{"compound": "CuAu-I ordered InGaAs2", "space_group": "P-4m2, no. 115", "system": "interstitial H atom next to Ga-site Zn, In and Ga in alternate (001) planes (the real alloy is mostly random), charge 0, Cs symmetry, local vibrational mode: the highest of 3, mainly a stretch of As-H", "method": "RPBE at r2SCAN's lattice", "vibrational wavenumber in the harmonic approximation using a cell with 64 sites and a single k point [cm⁻¹]": 2048}
{"compound": "Al(CH3)2 on Al/Ir-terminated IrAl(110) with 7.8 preadsorbed CH3 per nm²", "system": "in-plane cell area 1.02 nm²", "method": "rev-vdW-DF2", "remark": "an adsorbed state may be short-lived", "closest Al(ads)–Ir(surf) contact [Å]": 2.48, "longest aluminum-carbon bond length in the adsorbate [Å]": 2.00, "C–H bond length in the adsorbate [Å]": 1.10}
{"compound": "amorphous ZrSiO4", "system": "one Kr atom, at one cell's bottleneck, in a ring of 2 Zr, 4 Si and 6 O atoms, centred 1.66 Å from the nearest atom of the undisturbed glass, closest contact Kr to O 2.57 Å", "method": "r2SCAN+rVV10", "remark": "not checked against measurements; a learned potential made the glass; bonds of the glass change", "activation energy for permeation, from the gas phase to the top of the easiest path through the glass [eV]": 4.28, "diffusion barrier (highest point on the lowest-barrier path through the glass, relative to the lowest-energy site) [eV]": 3.45, "change in the permeation barrier due to zero-point motion [eV]": 0.02}
{"compound": "amorphous oxide of In and Ga in the atomic ratio 1:5", "system": "O atom (bonded to 3 Ga at 1.86 to 2.09 Å), pristine, quenched model 4", "method": "HSE06 on r2SCAN geometries", "remark": "such values missed their lab check; a learned potential made the glass", "NQCC C_Q for ¹⁷O [MHz]": 7.17}
{"compound": "clean α-Al2O3(1-102) surface", "system": "ordered monolayer of the carboxylic acid C11H5F17O2 (R-COOH → RCOO* + H*, R = 1H,1H,2H,2H-perfluorodecyl, H* on a surface anion), coverage 2.05 molecules nm⁻², 1 per surface cell", "method": "r2SCAN+rVV10 on rev-vdW-DF2 geometries", "remark": "not checked against measurements", "reaction energy per molecule relative to the uncoated surface and gas-phase molecules (negative = favorable) [eV]": -4.15}
{"compound": "monoclinic ZrO2", "system": "Zr-site Sr next to O-site Cl, charge +3, on the O site with 3 Zr at 2.05 to 2.16 Å, atom: Sr with 7 O at 2.24 to 2.82 Å and 1 Cl at 3.09 Å, part of the defect", "method": "r2SCAN ΔSCF", "remark": "such values missed their lab check, which had only other elements", "Sr 3d core-level binding energy shift relative to substitutional Sr on the Zr site in charge state -2 [eV]": 2.39, "Sr 3d BE shift due to initial-state effects, relative to the Sr-on-Zr defect at q = -2 [eV]": 2.34, "final-state contribution to the Sr 3d core-level shift relative to Sr on the Zr site in charge state -2 [eV]": 0.05}
{"compound": "4H-SiC", "system": "Si-site Be next to Si-site B, 4H polytype, charge 0, spin 1/2, on the hexagonal site of Si and the hexagonal site of Si, about C1 symmetry, nucleus: Si with 4 C at 1.86 to 1.90 Å, 1.86 Å from the atom with the most spin", "method": "r2SCAN on HSE06 geometries", "remark": "the cell is far too small for this state; the isotropic part lacks core polarization", "²⁹Si isotropic hyperfine coupling constant [MHz]": 7.86, "²⁹Si anisotropic hyperfine parameter b (with A∥ = a + 2b) [MHz]": -0.14}
{"compound": "h-BN", "space_group": "P63/mmc", "system": "N on B's site, net spin 1 μB at charge +1 and 0 μB at charge 0", "method": "HISS + one-dimensional multiphonon theory with HSE06 coupling", "remark": "such values missed their lab check badly, and real capture can be far faster", "direct NMP hole capture cross section, 300 K, charge state 0 [cm²]": 2.8e-20}
{"compound": "MoSi2", "space_group": "I4/mmm, no. 139", "system": "Os diffusing interstitially", "method": "r2SCAN", "remark": "not checked against measurements; may not be converged with the cell's size", "transition-state solution energy of Os, highest saddle, vs. elemental bulk Os [eV]": 8.62}
{"compound": "α-cristobalite SiO2(101) with 4.9 single Si-OH groups per nm²", "system": "reaction O-W(NtBu)2(NMe2)* + OH → O-W(NtBu)2(OH)* + NMe2 (ligand's substitution by a radical; following O-H* + W(NtBu)2(NMe2)2 → O-W(NtBu)2(NMe2)* + HNMe2; the grafted W is bonded to one O of the surface), A = 1.63 nm² per surface cell", "method": "rev-vdW-DF2//r2SCAN+rVV10", "remark": "not checked against measurements; depends on whether the radical takes a hydrogen bond", "apparent activation energy (TS relative to the separated reactants) [eV]": -1.43, "reverse activation energy from the adsorbed products [eV]": 0.34}
{"compound": "hydrogenated a-SiC containing 42 atom % H (Si40C44H60 supercell)", "system": "reaction Si-CH3 + HBr → Si-Br + CH4 of one molecule with one Si-CH3 bond, at a representative 1.89 Å Si–C bond, with the attacked Si coordinated by 4 C, and the leaving C by 3 H and 1 Si at 111°, 111° and 112° to that bond", "method": "r2SCAN+rVV10", "remark": "the glass is a bond-switching model", "zero-point vibrational energy correction for the pre-reactive complex with respect to the separated molecule and glass [eV]": 0.06, "ZPE correction to the barrier measured from the separated reactants (free gas and empty glass) [eV]": 0.03, "zero-point energy correction to the energy of reaction (from the gas-phase molecule and the empty glass, with the by-product released as free gas) [eV]": 0.08}
{"compound": "Ru", "space_group": "P63/mmc, no. 194", "system": "Cu_Ru-H_i pair, 1.89 Å pair in a 96-site cell, 4 host atoms common to both first shells, H–Ru coordination number 5", "method": "r2SCAN", "closest H-Ru contact [Å]": 1.93}
{"compound": "hydrogen-passivated (2×1) reconstruction of the silicon (001) surface, outside the reaction site", "system": "reaction Sb(CH3)3(g) → Sb(CH3)2* + CH3* (dissociative adsorption) at neighbouring atoms of two dimers in one row (bare Si and bare Si), A = 2.36 nm² per surface cell", "method": "transition-state theory on RPBE//r2SCAN+rVV10", "remark": "r2SCAN+rVV10 missed its lab check on barriers", "log10 of the rate constant in s⁻¹ from the adsorbed state at 400 °C": 2.6, "log10 of the rate constant in s⁻¹ from the adsorbed state at 600 °C": 5.0, "log10 of the rate constant in s⁻¹ from the adsorbed state at 800 °C": 6.4, "log10 of the rate constant in s⁻¹ from the adsorbed state at 1000 °C": 7.4}
{"compound": "a-In–Ga–Zn–O with cation ratio In:Ga:Zn = 3:2:1", "system": "O atom (bonded to 2 In, 1 Ga and 1 Zn; to 1 In, 1 Ga and 1 Zn without the defect; 3.34 Å from the defect) at an O vacancy (charge +2; the missing O was bonded to 1 In and 2 Ga; nearest metals Ga at 1.7 Å, In at 2.3 Å, Ga at 2.9 Å, Ga at 3.0 Å and In at 3.5 Å)", "method": "r2SCAN", "remark": "not checked against measurements; a learned potential made the glass; without the cell's charged background, about 0.2 eV higher per unit of positive charge; with the core hole its sign may differ", "initial-state oxygen 1s core-electron binding energy minus its mean value in the film without defects [eV]": 0.37, "initial-state O 1s core-level shift (CLS) from the same atom's binding energy in the pristine structure [eV]": -0.03}
{"compound": "a-In–Ga–Zn–O with cation ratio In:Ga:Zn = 1:2:1", "system": "O atom (bonded to 1 In, 1 Ga and 1 Zn; 3.50 Å from the defect) at an O vacancy with one H 3.5 Å away (charge -1; as H on metal; the missing O was bonded to 1 In and 2 Ga; the metals nearest to the vacant site are In at 1.5 Å, Ga at 1.7 Å, In at 2.6 Å, Ga at 2.9 Å and Ga at 3.2 Å)", "method": "LAK on r2SCAN geometries", "remark": "such values missed their lab check; a learned potential made the glass; metals trap two of the electrons, and in HSE06 such forms are almost never as stable as charge +1", "NQCC C_Q for ¹⁷O [MHz]": 2.61}
{"compound": "a single Ta adatom on Au(111) under 1.5% of biaxial compression", "method": "transition-state theory on PBEsol", "remark": "not checked against measurements; the adatom is metastable, as it's lower once it enters or rearranges the surface; the prefactor is assumed, and may be tenfold off", "exchange rate per path with a surface atom at 25 °C [s⁻¹]": 1e+09, "exchange rate per path with a surface atom at 100 °C [s⁻¹]": 7.3e+09, "exchange rate per path with a surface atom at 250 °C [s⁻¹]": 7.6e+10, "exchange rate per path with a surface atom at 400 °C [s⁻¹]": 3e+11}
{"compound": "NbN", "space_group": "P-6m2, no. 187", "system": "Ga diffusing interstitially", "method": "RPBE on r2SCAN geometries", "remark": "not checked against measurements", "migration energy in the (001) plane [eV]": 1.99, "upper bound on the 3D migration barrier [eV]": 2.92, "transition-state solution energy of Ga, highest saddle, vs. elemental bulk Ga [eV]": 11.43}
{"compound": "a-InGaZnO4 (low density, 5.24 g/cc)", "system": "hydroxyl's O at interstitial H (charge +1)", "method": "r2SCAN with half a core hole", "remark": "such values missed their lab check; a learned potential made the glass; some sites aren't minima in HSE06; some sites include a lasting rearrangement of the glass", "1σ scatter of the O K-edge XAS center-of-gravity shift over 36 sites [eV]": 0.23, "average shift in the center of gravity of the O K-edge absorption relative to the same atom without the defect (5 sites with 1 Ga and 1 Zn nearest neighbors) [eV]": 1.22, "mean O K-edge center-of-mass shift with respect to the defect-free structure at the same site, 4 sites bonded to 2 In [eV]": 1.31, "average shift in the center of gravity of the O K-edge absorption relative to the same atom without the defect (6 sites with 2 In and 1 Zn nearest neighbors) [eV]": 1.26, "average shift in the center of gravity of the O K-edge absorption relative to the same atom without the defect (5 sites with 1 In and 1 Ga nearest neighbors) [eV]": 1.49, "mean O K-edge center-of-mass shift with respect to the defect-free structure at the same site, 3 sites bonded to 1 In, 1 Ga and 1 Zn [eV]": 1.18}
{"compound": "the gas-phase protolysis InCp + HI → InI + CpH", "method": "transition-state theory with Eckart tunneling on ωB97M-V//ωB97X-D3(BJ)", "remark": "this method missed its lab check on rates", "log10 of the bimolecular rate constant in cm³/(molecule·s) at 100 °C (high-pressure limit)": -19.4, "log10 of the bimolecular rate constant in cm³/(molecule·s) at 200 °C (high-pressure limit)": -18.0, "log10 of the bimolecular rate constant in cm³/(molecule·s) at 300 °C (high-pressure limit)": -17.1, "log10 of the bimolecular rate constant in cm³/(molecule·s) at 400 °C (high-pressure limit)": -16.4}
{"compound": "[Co(C10H13N2O8)(H2O)]⁻(aq)", "system": "octahedral, quartet, ligand bound by 2 amine N and 3 carboxyl O, protonated at carboxyl O; ligand, in any protonation state: ethylenediaminetetraacetate", "method": "ωB97M-V/SMD//B3LYP-D4 with 12 explicit outer waters", "net IAO charge on the outer-sphere waters [e]": -0.39}
{"compound": "initially bare ZrN(100), after adsorbing 2.4 F per nm²", "system": "reaction HF(g) → F(surface) + 1/2 H2(g), 0.84 nm² cell", "method": "r2SCAN+rVV10", "remark": "not checked against measurements", "coverage-averaged reaction energy, 0 → this coverage [eV]": -2.43}
{"compound": "As2Se3", "space_group": "C2/m, no. 12", "system": "As-site Sr, 4i Wyckoff site, 3 Se neighbours, mean distance 2.47 Å", "method": "HSE06", "remark": "a charge may not be stable; this method missed its lab check", "transition level ε(1-/1+) measured from the VBM [eV]": 0.08, "transition level ε(1-/1+) measured down from the CBM [eV]": 0.94}
{"compound": "amorphous oxide of In and Ga in the atomic ratio 2:1", "system": "12 non-hydroxyl O atoms (those within 4 Å of the defect) at interstitial H (charge -1; as a hydroxyl; nearest metals Ga at 2.4 Å, In at 2.7 Å, In at 2.8 Å, Ga at 2.8 Å and In at 3.0 Å)", "method": "r2SCAN", "remark": "not checked against measurements; a learned potential made the glass; it may ionize in a larger cell; metals trap two of the electrons, and in HSE06 such forms are almost never as stable as charge +1; without the cell's charged background, about 0.2 eV higher per unit of positive charge", "mean O 1s binding energy shift in the initial-state approximation, relative to the same atoms without the defect [eV]": -0.18}
{"compound": "Ni(iPr-amd)2 adsorbed on Ni/Si-terminated NiSi(111) precovered with 3.9 I per nm²", "system": "1.54 nm² cell, iPr-amd: N,N'-diisopropylacetamidinate", "method": "optB88-vdW//rev-vdW-DF2", "remark": "the same calculation in rev-vdW-DF2 missed its lab check on clean surfaces", "E_ad (negative = bound) [eV]": -1.80}
{"compound": "amorphous oxide of Ga and Zn in the atomic ratio 1:5", "system": "O atom (bonded to 4 Zn; 2.59 Å from the defect) at an O vacancy with one H 2.3 Å away (charge -1; as H on metal; the missing O was bonded to 1 Ga and 3 Zn; the metals nearest to the vacant site are Zn at 1.3 Å, Ga at 1.5 Å, Zn at 2.0 Å, Zn at 2.4 Å and Zn at 3.5 Å)", "method": "HSE06 on r2SCAN geometries", "remark": "such values missed their lab check; a learned potential made the glass; metals trap two of the electrons, and in HSE06 such forms are almost never as stable as charge +1", "NQCC C_Q for ¹⁷O [MHz]": 3.02}
{"compound": "NbHCl4 + H2 → NbH2Cl3 + HCl (gas-phase protonolysis)", "method": "transition-state theory with Eckart tunneling on ωB97M-V//ωB97X-D3(BJ)", "remark": "this method missed its lab check on rates", "log10 of the bimolecular rate constant in cm³/(molecule·s) at 100 °C (high-pressure limit)": -29.4, "log10 of the bimolecular rate constant in cm³/(molecule·s) at 200 °C (high-pressure limit)": -25.7, "log10 of the bimolecular rate constant in cm³/(molecule·s) at 300 °C (high-pressure limit)": -23.2, "log10 of the bimolecular rate constant in cm³/(molecule·s) at 400 °C (high-pressure limit)": -21.5}
{"compound": "zincblende ZnS(110) surface with one H2S adsorbed per surface Zn atom and 1/3 of the molecules dissociated to SH + H", "system": "band of the S-H stretch of weakly hydrogen-bonded SH bonded to Si and Zn (one mode per cell) at the reacting site after the step S-H* + SiMe3(NMe2) → S-SiMe3* + HNMe2, in-plane cell area of 1.2 nm²", "method": "r2SCAN+rVV10", "remark": "the product may have lower forms", "ν̃_harm [cm⁻¹]": 2604, "harmonic frequency ω of the deuterated analog (D for H) [cm⁻¹]": 1870}
{"compound": "ZrSi2", "space_group": "Cmcm", "system": "Cr on Zr's site", "method": "optB86b-vdW on r2SCAN geometries", "remark": "not checked against measurements; may not be converged with the cell's size", "solution energy of Cr relative to bulk Cr and bulk Zr [eV]": 2.98}
{"compound": "wurtzite AlN(0001) capacitor with short-circuited Pt(111) electrodes", "system": "8 cation planes thick, fcc Pt strained to fit the film, single domain, with 1/3 O added for each outermost cation at its top interface, polarized toward the top interface", "method": "LDA on r2SCAN+rVV10 geometries", "remark": "not checked against measurements; an electrode reconstructed; an interface reacted", "internal electric field along the film normal (positive along the polarization) [MV/cm]": -7.0}
{"compound": "near-interface V_P-H defect in an Al2O3/In-terminated InP(001) stack", "system": "2.0 Å into InP from interface 1 (cation-terminated top (001) face of InP, in contact with Al2O3)", "method": "HISS", "remark": "one site in one model; a metastable level in HSE06; the passivant doesn't stay bonded at the defect; includes a wider rearrangement of the stack; its depth differs with its charge; the same calculation in HSE06 missed its lab check", "(+2/+1) charge transition level above the VBM of InP [eV]": 1.55}
{"compound": "Sb2Te3", "system": "recoiling Te atom, tetradymite structure, bonded to 3 Sb, 140-atom cell at 0 K, at r2SCAN+rVV10's lattice, kicked along [0.93 -1 0.07 -0.01], 36° from pointing at a bonded neighbour, on a line that passes 1.8 Å from the Sb atom 2.4 Å ahead, one trajectory after a recoil of 8.29 eV", "method": "r2SCAN molecular dynamics", "number of surviving Sb vacancies": 0.00, "number of surviving Te vacancies": 1, "total number of atoms left in interstitial, off-lattice or antisite positions": 2, "like-atom replacement count": 0.00, "final PKA displacement [Å]": 4.4}
{"compound": "wurtzite ZnO", "system": "Zn-site Mg next to Zn-site Cu, charge 0, spin 1/2, about C1 symmetry, nucleus: Zn with 4 O at 1.96 to 1.99 Å, 3.17 Å from the atom with the most spin", "method": "HSE06", "remark": "the isotropic part lacks core polarization", "⁶⁷Zn principal hyperfine coupling constant (smallest in magnitude) [MHz]": -1.66, "intermediate-magnitude principal value of the ⁶⁷Zn hyperfine tensor [MHz]": -1.86, "zinc-67 hyperfine interaction along the principal axis of strongest coupling [MHz]": -2.36}